Simulation summary

## Mg3Y3IrZn2 (No. 189)
r²SCAN results
lattice constant a: 7.247 Å
lattice constant c: 4.388 Å
density: 5.512 g/cm³
mean distance to the nearest neighbour: 2.835 Å
shortest distance between two atoms: 2.782 Å

## pyrite-type GeN2, B substituting for N (B_N), sublattice concentration 1/16
r²SCAN results
lattice constant a: 4.727 Å
mean distance from the doped site to its nearest neighbour: 1.410 Å
change in volume per atom: 3.136 %

## silver nickel oxide (AgNiO2) (No. 12)
r²SCAN results
lattice constant a: 10.43 Å
lattice constant b: 2.785 Å
lattice constant c: 6.296 Å
density: 7.250 g/cm³
mean distance to the nearest neighbour: 1.918 Å
β of the conventional cell: 95.70 °

## AgCuFe2O4 (No. 187), Mn substituting for Ag (Mn_Ag), sublattice concentration 1/4
r²SCAN results
lattice constant a: 3.032 Å
lattice constant c: 11.88 Å
mean distance from the doped site to its 2 nearest neighbours: 1.919 Å
change in volume per atom: -0.503 %

## ordered Mg0.5Cd0.5Se (No. 8), Li substituting for Cd (Li_Cd) (site 2 of 2), sublattice concentration 1/8
r²SCAN results
lattice constant a: 14.17 Å
lattice constant b: 4.225 Å
lattice constant c: 7.381 Å
mean distance from the doped site to its 4 nearest neighbours: 2.554 Å
change in volume per atom: -1.125 %

## RhAl5 (I4/mcm), Cd substituting for Al (2-fold site), 1 in 20
r²SCAN results
lattice constant a: 6.363 Å
lattice constant c: 9.888 Å
mean distance from the doped site to its 2 nearest neighbours: 2.594 Å
change in volume per atom: 1.464 %

## cubic barium metastannate, Lu substituting for Sn (Lu_Sn), sublattice concentration 1/8
r²SCAN results
lattice constant a: 4.160 Å
mean distance from the doped site to its 6 nearest neighbours: 2.163 Å
change in volume per atom: 2.095 %

## Ga2AlBAs4 (Cm)
r²SCAN results
lattice constant a: 12.76 Å
lattice constant b: 3.844 Å
lattice constant c: 6.728 Å

## Y4SnPTe2 (P2/m), S substituting for Te (site 1 of 2), 1 in 8
r²SCAN results
lattice constant a: 7.388 Å
lattice constant b: 4.252 Å
lattice constant c: 7.464 Å
mean distance from the doped site to its 6 nearest neighbours: 3.048 Å
change in volume per atom: -1.544 %

## calcium metatantalate (CaTa2O6) (No. 12)
HSE results
lattice constant a: 9.992 Å
lattice constant b: 3.820 Å
lattice constant c: 7.267 Å
density: 6.646 g/cm³
mean distance to the nearest neighbour: 1.922 Å
β of the conventional cell: 116.2 °

## AgInTe2 (Pmn21)
r²SCAN results
lattice constant a: 4.629 Å
lattice constant b: 9.171 Å
lattice constant c: 6.469 Å
density: 5.779 g/cm³
mean distance to the nearest neighbour: 2.763 Å
mean distance from Ag to its 4 nearest neighbours: 2.787 Å
observed: AgInTe2 (chalcopyrite, I-42d): density 6.12 g/cm³ (X-ray)

## AuCu7Sn8 (No. 10)
r²SCAN results
lattice constant a: 5.089 Å
lattice constant b: 8.335 Å
lattice constant c: 7.225 Å

## AgAlO2 (Pna21), P substituting for O (3-fold site), 1 in 16
HSE results
lattice constant a: 5.399 Å
lattice constant b: 7.105 Å
lattice constant c: 5.571 Å
mean distance from the doped site to its 2 nearest neighbours: 2.323 Å
change in volume per atom: 3.858 %

## ScTiNi4Al2 (No. 123)
r²SCAN results
lattice constant a: 4.184 Å
lattice constant c: 5.957 Å
density: 6.074 g/cm³
mean distance to the nearest neighbour: 2.541 Å
mean distance from Sc to its 14 nearest neighbours: 2.772 Å

## YRuZn2 (No. 139), Ga substituting for Zn (Ga_Zn), sublattice concentration 1/16
r²SCAN results
lattice constant a: 4.055 Å
lattice constant c: 8.171 Å
mean distance from the doped site to its 12 nearest neighbours: 2.870 Å
change in volume per atom: 0.280 %

## Sc4Pd2AuGa (No. 166), Sn substituting for Ga (Sn_Ga), sublattice concentration 1/4
r²SCAN results
lattice constant a: 4.724 Å
lattice constant c: 23.30 Å
mean distance from the doped site to its 14 nearest neighbours: 3.103 Å
change in volume per atom: 1.200 %

## MgSn2 (No. 12)
GGA-PBEsol results
lattice constant a: 10.50 Å
lattice constant b: 3.275 Å
lattice constant c: 9.482 Å
density: 5.902 g/cm³
mean distance to the nearest neighbour: 3.056 Å
β of the conventional cell: 115.4 °

## half-Heusler VCoGe
r²SCAN results
lattice constant a: 5.469 Å

## NbPtGe (P21/m)
r²SCAN results
lattice constant a: 6.660 Å
lattice constant b: 3.848 Å
lattice constant c: 11.33 Å

## SrPt2As2 (P21/c)
r²SCAN results
lattice constant a: 9.874 Å
lattice constant b: 4.533 Å
lattice constant c: 8.961 Å
density: 10.39 g/cm³
mean distance to the nearest neighbour: 2.634 Å
β of the conventional cell: 90.50 °

## BaCaZnSe3 (No. 63), Sr substituting for Ba (Sr_Ba), sublattice concentration 1/6
r²SCAN results
lattice constant a: 4.227 Å
lattice constant b: 14.08 Å
lattice constant c: 11.05 Å
mean distance from the doped site to its 6 nearest neighbours: 3.260 Å
change in volume per atom: -0.786 %

## Ti2PdSi2 (No. 12), As substituting for Si (As_Si) (next to 3 Pd, 1 Si and 5 Ti), sublattice concentration 1/12
r²SCAN results
lattice constant a: 9.958 Å
lattice constant b: 3.799 Å
lattice constant c: 9.073 Å
mean distance from the doped site to its 9 nearest neighbours: 2.597 Å
change in volume per atom: 0.675 %

## Cs2OsCl4Br2 (No. 139)
GGA-PBEsol results
lattice constant a: 7.357 Å
lattice constant c: 9.995 Å

## ZrSnS2Te2 (P3m1), Sb substituting for Sn (next to 6 Te), 1 in 8
r2SCAN+rVV10 results
lattice constant a: 3.833 Å
lattice constant c: 25.74 Å
mean distance from the doped site to its 6 nearest neighbours: 2.933 Å
change in volume per atom: 0.026 %